Relaxed structures from a DFT study of a neutral Te atom on Ge's site in H-covered Ge(110)

They can include metastable forms and reference structures, such as a clean host or a free molecule. Learned potentials proposed many of the starting structures, and made any amorphous part.

A slab (Ge107H24Te), relaxed in r2SCAN+rVV10 with the first 24 atoms held:
132
Lattice="12.0007 0 0 0 11.3144 0 0 0 32.5" pbc="T T F"
H 0 0.889 6
H 4 0.889 6
H 8.001 0.889 6
H 2 3.354 6
H 6 3.354 6
H 10.001 3.354 6
H 0 6.546 6
H 4 6.546 6
H 8.001 6.546 6
H 2 9.011 6
H 6 9.011 6
H 10.001 9.011 6
Ge 0 0 7.257
Ge 4 0 7.257
Ge 8.001 0 7.257
Ge 2 4.243 7.257
Ge 6 4.243 7.257
Ge 10.001 4.243 7.257
Ge 0 5.657 7.257
Ge 4 5.657 7.257
Ge 8.001 5.657 7.257
Ge 2 9.9 7.257
Ge 6 9.9 7.257
Ge 10.001 9.9 7.257
Ge 8.029 1.433 9.224
Ge 11.972 1.433 9.224
Ge 1.99 2.812 9.236
Ge 6.01 2.812 9.236
Ge 10.001 2.862 9.242
Ge 4 7.074 9.199
Ge 8.003 7.073 9.243
Ge 11.998 7.073 9.243
Ge 4 1.405 9.254
Ge 1.991 8.491 9.257
Ge 6.009 8.491 9.257
Ge 10.001 8.492 9.251
Ge 4 5.453 11.038
Ge 8.044 0.061 11.233
Ge 11.957 0.061 11.233
Ge 8.002 5.662 11.247
Ge 11.999 5.662 11.247
Ge 1.939 9.971 11.222
Ge 6.062 9.971 11.222
Ge 4 0 11.265
Ge 1.943 4.167 11.277
Ge 6.057 4.167 11.277
Ge 10.001 4.238 11.27
Ge 10.001 9.903 11.253
Te 4 7.625 12.502
Ge 4 1.415 13.262
Ge 8.009 1.413 13.279
Ge 11.993 1.413 13.279
Ge 1.993 2.821 13.325
Ge 6.008 2.821 13.325
Ge 10.001 2.836 13.29
Ge 8.046 7.007 13.3
Ge 11.955 7.008 13.3
Ge 10.001 8.488 13.27
Ge 1.734 8.664 13.3
Ge 6.266 8.664 13.3
Ge 4.001 5.8 15.074
Ge 4 0.008 15.274
Ge 8.021 0.009 15.297
Ge 11.981 0.009 15.297
Ge 10.001 4.23 15.301
Ge 2.083 4.263 15.311
Ge 5.918 4.263 15.311
Ge 0.025 5.605 15.311
Ge 7.976 5.605 15.311
Ge 10.001 9.88 15.292
Ge 1.99 9.92 15.371
Ge 6.011 9.92 15.371
Ge 4 6.974 17.247
Ge 4 1.403 17.293
Ge 8.005 1.403 17.309
Ge 11.996 1.403 17.309
Ge 1.996 2.813 17.28
Ge 6.005 2.813 17.281
Ge 10.001 2.815 17.303
Ge 0.005 7.054 17.286
Ge 7.996 7.054 17.286
Ge 2.029 8.434 17.321
Ge 5.972 8.434 17.321
Ge 10.001 8.46 17.29
Ge 2.008 4.221 19.286
Ge 5.993 4.221 19.286
Ge 10.001 4.234 19.295
Ge 0.007 5.638 19.288
Ge 4 5.65 19.302
Ge 7.993 5.638 19.288
Ge 2.004 9.871 19.3
Ge 5.997 9.871 19.3
Ge 10.001 9.866 19.295
Ge 4 11.29 19.285
Ge 8.003 11.281 19.292
Ge 11.999 11.281 19.292
Ge 0 1.391 21.281
Ge 4 1.395 21.278
Ge 8.001 1.391 21.281
Ge 1.999 2.806 21.28
Ge 6.002 2.806 21.28
Ge 10.001 2.805 21.281
Ge 0.005 7.046 21.288
Ge 4 7.042 21.313
Ge 7.996 7.046 21.288
Ge 2.004 8.461 21.301
Ge 5.997 8.461 21.301
Ge 10.001 8.452 21.288
Ge 2 4.226 23.261
Ge 6.001 4.226 23.261
Ge 10.001 4.231 23.257
Ge 0.002 5.612 23.258
Ge 4 5.61 23.285
Ge 7.999 5.612 23.258
Ge 2 9.9 23.266
Ge 6.001 9.9 23.266
Ge 10.001 9.891 23.255
Ge 4 11.284 23.254
Ge 8.004 11.279 23.257
Ge 11.998 11.279 23.257
H 4 0.874 24.502
H 8.012 0.863 24.509
H 11.989 0.863 24.509
H 1.988 3.323 24.51
H 6.013 3.323 24.51
H 10.001 3.332 24.509
H 0.001 6.509 24.51
H 8 6.509 24.51
H 2.002 9.011 24.524
H 5.998 9.011 24.524
H 10.001 8.997 24.511
H 4 6.482 24.557

A slab (Ge107H23Te, net moment 1 μB), relaxed in r2SCAN+rVV10 with the first 24 atoms held:
131
Lattice="12.0007 0 0 0 11.3144 0 0 0 32.5" pbc="T T F"
H 0 0.889 6
H 4 0.889 6
H 8.001 0.889 6
H 2 3.354 6
H 6 3.354 6
H 10.001 3.354 6
H 0 6.546 6
H 4 6.546 6
H 8.001 6.546 6
H 2 9.011 6
H 6 9.011 6
H 10.001 9.011 6
Ge 0 0 7.257
Ge 4 0 7.257
Ge 8.001 0 7.257
Ge 2 4.243 7.257
Ge 6 4.243 7.257
Ge 10.001 4.243 7.257
Ge 0 5.657 7.257
Ge 4 5.657 7.257
Ge 8.001 5.657 7.257
Ge 2 9.9 7.257
Ge 6 9.9 7.257
Ge 10.001 9.9 7.257
Ge -0.001 1.416 9.237
Ge 4 1.416 9.237
Ge 8.001 1.416 9.237
Ge 2 2.827 9.237
Ge 6.001 2.827 9.237
Ge 10.001 2.828 9.238
Ge 0 7.073 9.238
Ge 4 7.074 9.233
Ge 8 7.073 9.238
Ge 2 8.485 9.237
Ge 6.001 8.485 9.237
Ge 10.001 8.485 9.238
Ge -0.001 0.001 11.231
Ge 4 0.001 11.231
Ge 8.001 0.001 11.231
Ge 2 4.243 11.23
Ge 6 4.243 11.23
Ge 10.001 4.244 11.231
Ge 0 5.658 11.232
Ge 4 5.658 11.223
Ge 8 5.658 11.232
Ge 2 9.902 11.231
Ge 6.001 9.902 11.231
Ge 10.001 9.9 11.232
Ge -0.001 1.415 13.229
Ge 4 1.415 13.23
Ge 8.001 1.415 13.229
Ge 2 2.83 13.229
Ge 6.001 2.83 13.229
Ge 10.001 2.831 13.23
Ge 0.001 7.073 13.231
Ge 4 7.072 13.218
Ge 7.999 7.073 13.231
Ge 2.001 8.488 13.229
Ge 6 8.488 13.229
Ge 10.001 8.487 13.231
Ge -0.001 0.002 15.229
Ge 4 0 15.229
Ge 8.001 0.002 15.229
Ge 2.002 4.244 15.228
Ge 5.999 4.245 15.228
Ge 10.001 4.248 15.227
Ge 0.001 5.66 15.232
Ge 4 5.661 15.217
Ge 7.999 5.66 15.232
Ge 1.999 9.901 15.23
Ge 6.002 9.901 15.23
Ge 10.001 9.9 15.231
Ge 4 1.414 17.228
Ge 8.003 1.418 17.229
Ge 11.998 1.418 17.229
Ge 2 2.83 17.228
Ge 6 2.83 17.228
Ge 10.001 2.836 17.227
Ge 0.001 7.073 17.234
Ge 4 7.071 17.218
Ge 7.999 7.073 17.234
Ge 2.002 8.486 17.23
Ge 5.999 8.487 17.23
Ge 10.001 8.489 17.234
Ge 0.003 0.002 19.228
Ge 7.997 0.002 19.228
Ge 10 4.248 19.228
Ge 2.016 4.261 19.214
Ge 5.984 4.261 19.214
Ge 0.003 5.659 19.235
Ge 4 5.694 19.239
Ge 7.997 5.659 19.235
Ge 1.999 9.89 19.235
Ge 6.001 9.89 19.235
Ge 10.001 9.9 19.238
Ge 4 11.3 19.217
Ge 0.003 1.419 21.227
Ge 4 1.384 21.219
Ge 7.998 1.419 21.227
Ge 2.024 2.82 21.189
Ge 5.976 2.82 21.189
Ge 10 2.833 21.223
Ge 0.022 7.084 21.224
Ge 7.978 7.084 21.224
Ge 2.043 8.467 21.227
Ge 5.957 8.467 21.227
Ge 10 8.473 21.23
Ge 4 6.987 21.324
Ge 10 4.265 23.196
Ge 0.009 5.651 23.198
Ge 7.99 5.651 23.198
Ge 2 9.909 23.191
Ge 6 9.909 23.191
Ge 10 9.915 23.191
Ge 0.002 11.295 23.197
Ge 4 11.293 23.207
Ge 7.998 11.296 23.197
Ge 1.892 4.093 23.267
Ge 6.108 4.093 23.267
Te 4 5.432 24.072
H 4 0.898 24.444
H 1.647 3.096 24.416
H 6.353 3.096 24.416
H 8.012 0.867 24.457
H 11.989 0.867 24.458
H 10 3.374 24.453
H 0.03 6.519 24.471
H 7.97 6.519 24.471
H 1.999 9.022 24.452
H 6.001 9.022 24.452
H 10 9.03 24.453
